Calculated properties

Cu2La2BaO7 (I4/mmm), V_O×, O-rich | r2SCAN | formation enthalpy: 0.6 eV